Computed values

HSE06 ΔSCF on r2SCAN geometries predicts that the carbon–hydrogen complex (C(B)–H(i)) in h-BN (P63/mmc) (at the measured lattice, charge 0, atom: N with 2 B at 1.44 Å and 1 C at 1.48 Å, 1.5 Å from the defect) (remark: such values missed their lab check) has a N 1s core-level shift relative to the perfect crystal of 0.42 eV.

PBEsol ΔSCF on r2SCAN+rVV10 geometries predicts that an N atom (bonded to 2 C and Zr, and to Zr of the surface; one of 3 alike) of intact adsorbed ZrCp(NMe2)3 on bare monoclinic ZrO2(-111) (coverage 0.75 per nm²) (remark: not checked against measurements) has a N 1s core-level binding-energy shift relative to N bonded to 2 C and Zr in gaseous ZrCp(NMe2)3, averaged over 3 such atoms of 0.46 eV.

HSE06 ΔSCF on r2SCAN geometries predicts that the hafnium–hafnium complex (Hf(Al)–Hf(Al)) in AlN (charge -2, atom: N with 2 Al at 1.76 to 1.83 Å and 2 Hf at 2.10 Å, 2.1 Å from the defect) (remark: such values missed their lab check) has a N 1s core-level shift relative to the perfect crystal of -2.36 eV.

HSE06 ΔSCF on r2SCAN+rVV10 geometries predicts that an N atom (in a molecule with no bond to the surface; bonded to 2 C and Si; accepting an H bond from O; one of 2 alike) of intact adsorbed SiMe2(NMe2)2 on hydroxylated α-Al2O3 (0001) facet with bridge-bonded OH at a surface concentration of 15.3/nm² (at a coverage of 0.73/nm²) (remark: not checked against measurements) has a N 1s CLS (ref.: N bonded to 2 C and 1 Si in BDMADMS gas) of -0.44 eV.

r2SCAN ΔSCF on r2SCAN+rVV10 geometries predicts that an N atom (bonded to 2 C and Hf) of intact adsorbed Hf(NEt2)4 on pristine molybdenum (110) substrate (at a coverage of 0.65/nm²) (remark: not checked against measurements; the hole is probably overscreened in this small cell; a charge-transfer final state, so the main line may lie higher) has a core-level N 1s binding-energy shift (relative to N bonded to 2 C and Hf in gaseous Hf(NEt2)4, after adding the adsorbate-free surface's work function) of 0.07 eV and a final-state (screening) part of the N 1s shift (relative to N bonded to 2 C and Hf in gaseous Hf(NEt2)4, after adding the adsorbate-free surface's work function) of -1.54 eV.

r2SCAN ΔSCF on r2SCAN+rVV10 geometries predicts that an N atom (in C9H24N3Ti; bonded to 2 C and Ti, and to Ti of the surface) of reacted Ti(NEtMe)4 (split into C9H24N3Ti (on Si and Ti) and C3H8N (on Ti)) on bare C54-TiSi2(001) (coverage 0.64 per nm²) (remark: not checked against measurements; the thin slab distorts; the surface is metastable, as it has a lower form; other products may be lower) has a core-level N 1s binding-energy shift (relative to N bonded to 2 C and Ti in gaseous Ti(NEtMe)4, after adding the adsorbate-free surface's work function) of -0.59 eV, an initial-state part of the N 1s shift (relative to N bonded to 2 C and Ti in gaseous Ti(NEtMe)4, after adding the adsorbate-free surface's work function) of 1.25 eV and a final-state (screening) part of the N 1s shift (relative to N bonded to 2 C and Ti in gaseous Ti(NEtMe)4, after adding the adsorbate-free surface's work function) of -1.84 eV.

r2SCAN ΔSCF on r2SCAN+rVV10 geometries predicts that an N atom (bonded to 2 C and Mo, and to Si of the surface) of intact adsorbed Mo(NtBu)2(NMe2)2 on amorphous SiO2 with 4.1 F atoms/nm² (at a coverage of 0.69/nm²) (remark: not checked against measurements; one small patch, and a learned potential made the glass; the surface is metastable, as it has a lower form) has a N 1s binding energy shift with respect to N bonded to 2 C and Mo in vapour-phase Mo(NtBu)2(NMe2)2 of 1.82 eV, an initial-state part of the N 1s shift (relative to N bonded to 2 C and Mo in gaseous Mo(NtBu)2(NMe2)2) of 2.12 eV and a final-state (screening) part of the N 1s shift (relative to N bonded to 2 C and Mo in gaseous Mo(NtBu)2(NMe2)2) of -0.30 eV.

HSE06 ΔSCF on r2SCAN+rVV10 geometries gives an N atom (in NH2; bonded to 2 H, and to 2 Ga of the surface) of the adsorbed product of the step NH3 → NH2* + H* (NH3 dissociates at a bond to H) on bare GaN(10-10) (coverage 1.01 per nm²) (remark: not checked against measurements; the product may have lower forms) a N 1s binding energy shift relative to N bonded to 3 H in gas-phase NH3 of -1.90 eV.